the reaction Ru(hfac)2(CO)2* → Ru(hfac)2(CO)* + CO* on Ru(0001) precovered with 23.9 B per nm², 1.59 nm² cell, hfac: hexafluoroacetylacetonate; rev-vdW-DF2 (remark: this method missed its lab check on clean surfaces' barriers; the barrier may be too high, as the path starts above the reactants' lowest state; the search may have missed a lower arrangement of the layer); forward barrier Ea,fwd, referenced to the adsorbed reactant: 1.53 eV; ETS relative to the gas-phase reactant: 0.33 eV; transition-state energy relative to that on the clean surface, both referenced to the gas phase: 3.35 eV
IrH(PF₃)₄(ads) → IrH(PF₃)₃(ads) + PF₃(ads) on O-covered Ir(111), initial O coverage 5.0 atoms nm⁻², 1.61 nm² of surface per periodic cell; RPBE//rev-vdW-DF2 (remark: the saddle is mainly another motion than the bond's breaking; the reactant is unbound in this method, so this means little); forward barrier Ea,fwd, referenced to the adsorbed reactant: 2.02 eV